RbNdS2 (11-20) surface (space group R-3m), thickness t = 4.1 Å; PBEsol; surface energy: 0.51 J m-2
AlAs, Fe on the Al site, 1 out of 27; mTASK; net spin magnetisation per cell: 5 μB; maximum site-projected spin moment: 3.909 μB
WCr3Al2C2 (space group P3m1); HSE06; D(E) averaged from about 0.2 eV below to about 0.2 eV above EF: 0.338 states/eV per atom
Sc2PbZrO6 (space group Pmn21), F substituting for O (site 1 of 4), 1 in 24; PBEsol; calculated width of the largest electronic gap close to EF: 2.612 eV; calculated highest occupied to lowest unoccupied eigenvalue gap: 0.344 eV
Fr2NiHF3 (space group Fmm2); HSE06; average volume per atom: 25.6 Å3/atom
Ti5Mn4Co (space group P4/mmm), neutral Ti monovacancy (site 1 of 3), supercell size: 40 atoms, reference: pure elements; PBEsol; E_f: 4.35 eV
Nb2VCN2 (space group P3m1); GAM; D(E) averaged from about 0.4 eV below to about 0.4 eV above EF: 0.456 states/eV per atom
stannite-type Ag2ZnSnS4, Nb on the Sn site, 1 out of 4; N12-SX (remark: doubtful); calculated width of the largest electronic gap close to EF: 0.623 eV